First-principles data

Compound & Symmetry & Theory & Result \\
\hline
Eu2Cr2O7 & C2/m & DFT-HSE06 & computed band-gap energy 1.05 eV \\
In1 Nb1 Ni2 & Fm-3m & DFT-r2SCAN & colour parameter L* 75; a* 3; b* value -4; colour coordinate C* (CIELAB) 5 \\
Cl8 In1 Pa1 Tl2 & P2/m & r²SCAN+rVV10 & Pa 6d electron count per atom (filled states) 2.5; Pa 5f electron count per atom (filled states) 1.6; mean energy of the filled protactinium 5f states measured from the valence band edge -2.90 eV; Cl 3p electron count per atom (filled states) 5.3; mean energy of the filled chlorine 3p states measured from the valence band edge -2.91 eV \\
Cr1 S4 Sn1 Zn1 & Imma & DFT-r2SCAN & DOS at E$_F$ 0.40 per eV per atom \\
Y3ScO6 & Cmc21 & DFT-r2SCAN & EFG tensor eigenvalue V$_{zz}$ for Sc -6.24 ×10²¹ V/m²; EFG asymmetry parameter η at the Sc site 0.90; magnitude of the Sc quadrupole coupling constant 33.2 MHz; Sc NQR frequency ν$_{NQR}$ (highest line) 6.49 MHz \\
Ba4 Ga3 Pt1 & Pmm2 & DFT-r2SCAN & Ga 4p electron count per atom (filled states) 2.8; occupied Ga 4p band center relative to the Fermi level -1.75 eV \\
CaAl2Si2O7(OH)2·H2O & Pna21 & DFT-HSE06 & computed band-gap energy 7.13 eV \\
Co2 In1 Sc2 & Cmmm & DFT-r2SCAN & volume-normalised absorption cross-section of a small spherical particle in water over 400–700 nm 14 μm²/μm³; volume-normalised absorption cross-section of a small spherical particle in water over 700–1350 nm 6.1 μm²/μm³ \\
Co1 Ir1 & Pmmn & DFT-r2SCAN & Re(ε) at 633 nm -7.2; ε″(633 nm) 41 \\
Ca2AgSn3 & Cm & DFT-r2SCAN & Ca-3d N(E$_F$) per eV per Ca atom 0.33; Ag-4d N(E$_F$) per eV per Ag atom 0.045; Sn-5s N(E$_F$) per eV per Sn atom 0.077; Sn-5p N(E$_F$) per eV per Sn atom 0.38 \\
tetragonal MnFeAs & - & DFT-r2SCAN & ε$_2$ at 3 eV excluding the intraband (Drude) term 11; ε$_2$ at 5 eV excluding the intraband (Drude) term 8.5 \\
Ag2 Mg5 Pd1 & Pbam & DFT-r2SCAN & elastic stiffness C11 125 GPa; elastic stiffness C12 25.9 GPa; elastic stiffness C13 38.0 GPa; elastic stiffness C22 111 GPa; elastic stiffness C23 59.7 GPa; elastic stiffness C33 99.9 GPa \\
LaTa(PO4)2(SO4) & Cc & DFT-HSE06 & computed band-gap energy 4.79 eV \\
V7Ge & I4/mmm & DFT-r2SCAN & logarithmic derivative of the magnetic moment with respect to volume 7.61; bulk modulus −V(∂P/∂V) 160 GPa \\
Na3 Np2 Te6 Tl1 & C2/m & r²SCAN+rVV10 & magnetic moment per atom 0.00 μB/atom \\
Rb2NaAlH6 & Fm-3m & DFT-r2SCAN & EFG tensor eigenvalue V$_{zz}$ for Rb 0.00 ×10²¹ V/m²; EFG tensor eigenvalue V$_{zz}$ for Na 0.00 ×10²¹ V/m²; EFG tensor eigenvalue V$_{zz}$ for Al 0.00 ×10²¹ V/m²; EFG tensor eigenvalue V$_{zz}$ for H 0.59 ×10²¹ V/m²; EFG asymmetry parameter η at the H site 0.00; magnitude of the H quadrupole coupling constant 0.041 MHz \\